Simulation summary

When Li16TaNbP8O (R3) ((0001) in-plane biaxial strain of +1.5%, no out-of-plane cell relaxation) is calculated with PBEsol (remark: doubtful: the k-points may have missed a band edge, or a crossing of bands), the hole effective mass (harmonic mean over directions) is 1.143 mₑ. When Sr3Ti2SnO9 (P4/mmm) (ε_[100] = +1.2%, uniaxial) is calculated with PBE (remark: doubtful), the hole effective mass (harmonic mean over directions) is 1.201 mₑ. We ran r²SCAN on LaYLu2O6 (P4/mmm) and found that its hole effective mass (harmonic mean over directions) is 0.888 mₑ. When Sc2GeSb2Se7 (P-3m1) is calculated with rev-vdW-DF2, the hole effective mass (harmonic mean over directions) is 0.652 mₑ. When quartz (silica) (P3_221) (biaxially strained by +2.4% in the (0001) plane) is calculated with r2SCAN+D4 (remark: doubtful), the hole effective mass (harmonic mean over directions) is 3.191 mₑ. When Pb2BiTaO6 (Amm2) is calculated with r2SCAN+rVV10, the hole effective mass (harmonic mean over directions) is 0.687 mₑ. When demicheleite-(I) (BiSI) (Pnma) is calculated with rev-vdW-DF2 (remark: doubtful), the hole effective mass (harmonic mean over directions) is 0.681 mₑ. We ran PBEsol on CdHgPBr (Pmm2) (at p = 6 GPa) and found that its hole effective mass (harmonic mean over directions) is 0.707 mₑ. When Al5P4As (Imm2) (-3% uniaxial strain along [100]) is calculated with PBE+D3(BJ), the hole effective mass (harmonic mean over directions) is 0.412 mₑ. We ran vdW-DF-cx on SnGeSi2O8 (Pm) and found that its hole effective mass (harmonic mean over directions) is 1.419 mₑ. When Ca2TiSnO6 (Fm-3m) is calculated with LAK (remark: doubtful), the hole effective mass (harmonic mean over directions) is 1.151 mₑ. When ordered Ge0.25Si0.75O2 (P3) is calculated with PBEsol, the hole effective mass (harmonic mean over directions) is 1.774 mₑ. We ran PBEsol on ordered Ge1.5Si1.5N4 (R3) (remark: doubtful) and found that its hole effective mass (harmonic mean over directions) is 1.468 mₑ. We ran PW91 on ordered W0.75Mo0.25O3 (I4mm) (biaxially strained by +1.2% in the (001) plane) (remark: doubtful: the gap is so narrow that the bands may be inverted) and found that its hole effective mass (harmonic mean over directions) is 1.671 mₑ. We ran r²SCAN on a two-dimensional (2D) nanosheet of hafnium disulfide and found that its hole effective mass (harmonic mean over directions) is 0.270 mₑ. When sodium scandium tetrafluoride (R-3m) is calculated with PBE (remark: doubtful), the hole effective mass (harmonic mean over directions) is 2.880 mₑ.